r2SCAN+rVV10 gives the band of the Si-N stretch of NH2 bonded to Hf and Si (the higher in wavenumber of 2 such; 3 modes per cell) at the reacting site after the step N-H* + HfBr4 → N-HfBr3* + HBr on β-Si$_{3}$N$_{4}$(0001) covered with NH$_{2}$ (6.0 nm⁻²) and NH (6.0 nm⁻²) (1.5 nm² per periodic cell) (remark: not checked against measurements; the product may have lower forms) an absolute IR intensity A per cell (E-field perpendicular to the surface) of 120 km/mol.
rev-vdW-DF2//r2SCAN+rVV10 predicts that the reaction Li(OiPr)* → Li vacancy + Li(OiPr)(g) at a top Li atom (originally bonded to 5 F) on LiF(100) (1.18 nm² cell) (remark: not checked against measurements) has an E$_{des}$ of the etch product of 3.44 eV.
HSE06//r2SCAN+rVV10 predicts that the removal of one surface atom as SiBr3(g) on initially bare Si(100), with buckled dimers (p(2×2)), after adsorbing 5.1 HBr per nm² (1.18 nm² cell) (remark: not checked against measurements; a rebuilt layer, which a real surface needn't reach; an upper bound) has a ΔE$_{removal}$ at the most favorable site found, with any ligands drawn from the surface of 2.62 eV.
binary-encounter-Bethe (BEB) theory on G0W0 levels//ωB97X-D3(BJ) predicts that gaseous GeH2Br (name: bromogermyl radical) (remark: not checked against measurements) has a total EI cross section (10 eV) of 0.139 Å², a total EI cross section (12 eV) of 0.684 Å², a total EI cross section (15 eV) of 2.27 Å², a total EI cross section (20 eV) of 4.63 Å², a total EI cross section (30 eV) of 7.43 Å² and a total EI cross section (50 eV) of 9.02 Å².
r2SCAN on r2SCAN+rVV10 geometries gives a surface Zn atom (bonded to 3 O, and to N of the adsorbate; 1.2 Å below the adsorbate-free surface's top heavy atom) beside intact adsorbed NH3 on hydroxylated wurtzite ZnO(0001) surface with 5.6 OH per nm² in bridge sites (surface coverage 0.92 nm⁻²) (remark: the slab has an unscreened polarization field; a bond of the surface opens) a ground-state partial charge on Zn from Bader analysis of 1.25 e and an atoms-in-molecules (AIM) charge on Zn with the core vacancy present and its charge counted of 1.84 e.
ωB97M-V/C-PCM//B3LYP-D4 predicts that Ta–O bond cleavage in TaO(OH)$_{2}$-OTaO(OH)$_{2}$ (a cluster model of Ta$_{2}$O$_{5}$) by F⁻ in aqueous solution (with 4 extra explicit water molecules and 1 M etchant, route where the new group first attaches to the metal) (remark: this method missed its lab check; the metal has fewer neighbors than in many solids, so may react far more easily than its film; the metal may hold too few waters; ωB97M-V's barriers on metals are below measured ones; forms with a further bridge, which can be much lower, were left out) has a free energy of activation ΔG$_{act}$ (25 °C, max. rise from reactants or any prior minimum) of 71.4 kJ mol⁻¹ and a log10(k$_{Eyring}$/s⁻¹) per bond at 25 °C with 1 mol/L etchant of 0.3.
PBEsol on HSE06 geometries gives a Ca-for-Al substitution in alpha-aluminum(III) oxide (space group R$\bar{3}$c, rhombohedral) (charge +2, spin 3/2, about C3 symmetry, nucleus: Ca with 6 O at 2.16 to 2.27 Å, part of the defect, 4.12 Å from the atom with the most spin) (remark: the ground state is unsure) a quadrupole coupling constant e²qQ/h of ⁴³Ca of -1.75 MHz and a ∫(ρ↑ − ρ↓) dV over the atom's Voronoi cell of 0.041 electrons.
r2SCAN+rVV10 gives a parallel bilayer of CdI2-type CaCl2 sliding from AbC AbC to AbC BcA stacking (sites lettered from the bottom, anions in capitals) an in-plane lattice constant held at the single-layer value of 4.075 angstrom.
rev-vdW-DF2//r2SCAN+rVV10 gives the reaction H2O → OH* + H* (dissociative adsorption) on adsorbate-free Re(0001) (in-plane supercell area 1.05 nm²) (remark: r2SCAN+rVV10 missed its lab check on barriers) an activation energy with respect to the adsorbed reactant of 0.73 eV, an apparent activation energy (TS relative to the separated reactants) of 0.16 eV and a reverse barrier of 1.59 eV.
rev-vdW-DF2//r2SCAN+rVV10 predicts that the reaction H(g) → H(surface) on H/Ru(10$\bar{1}$0) with 1.1 H atoms nm⁻² adsorbed on the originally clean surface (0.92 nm² slab cell) (remark: r2SCAN+rVV10 missed its lab check; r2SCAN+rVV10's magnetism here may be an artefact) has a mean energy of reaction for building up this coverage from zero of -2.98 eV.
RPBE//r2SCAN+rVV10 gives the etch reaction FeF3(s) + HCl(g) → FeF2Cl(g) + HF(g) of FeF$_{3}$(s) (space group R-3c) (remark: only r2SCAN+rVV10 has a lab check's verdict) an overall ΔE per removed atom of 0.95 eV.
LAK on r2SCAN geometries gives an O atom (bonded to 4 In; 1.80 Å from the defect) at an O vacancy holding one H (charge -1; as H on metal; the missing O was bonded to 3 In; nearest metals In at 1.8 Å, In at 2.1 Å, In at 2.4 Å, In at 3.4 Å and In at 3.6 Å) in a-InZnO (In:Zn = 5:1) (remark: such values missed their lab check; a learned potential made the glass; it may ionize in a larger cell; metals trap two of the electrons, and in HSE06 such forms are almost never as stable as charge +1; the sign means little, as η is near 1) a nuclear quadrupole coupling constant C_Q of ¹⁷O of -3.20 MHz.
BEEF-vdW on rescaled rev-vdW-DF2 geometries predicts that upward diffusion of subsurface boron at the Al/Rh-terminated (110) facet of RhAl (areal density 1.3 B atoms/nm², from the strongest binding site no more than 2.15 Å below the surface to the strongest one on it) (remark: not checked against measurements; run without spin, though it may be magnetic) has an overall activation barrier E$_{a}$ (not ZPE-corrected) of 0.08 eV.
DFT (r2SCAN) predicts that Ag diffusion via vacancies in cubic gold (space group Fm$\bar{3}$m, cubic) (substitutional on the Au site, paired with V_Au) (remark: not checked against measurements) has a 3D migration barrier of 0.54 eV, a highest transition-state energy among the impurity hops, referenced to the ground-state impurity–vacancy complex of 0.54 eV and a solute–vacancy binding energy (positive = attractive) of 0.00 eV.
HSE06-D3(BJ)//r2SCAN+rVV10 predicts that the reaction O-InMe2* + N2O → O-InMe(OMe)* + N2 (oxidant's insertion; following O-H* + InMe3 → O-InMe2* + CH4; the grafted In is bonded to one O and one OH of the surface) on bixbyite-type In$_{2}$O$_{3}$(111), hydroxylated, with a bridging OH density of 3.4 nm⁻² (A$_{cell}$ = 1.78 nm²) (remark: not checked against measurements) has a reactant adsorption energy (negative if bound) of -0.36 eV, a reaction energy from separated reactants to separated products of -2.65 eV, an E(adsorbed products before desorption) − E(separated reactants) of -2.81 eV and an energy change on desorption of the product molecule (adsorbed → gas) of 0.16 eV.
DFT (r2SCAN) predicts that Ir migration by the vacancy mechanism in Mo2C (space group Pbcn) (on Mo's site, paired with a vacancy of Mo, axes a < c < b) (remark: this method missed its lab check) has an extrinsic diffusion activation energy (fixed vacancy concentration) of 2.19 eV.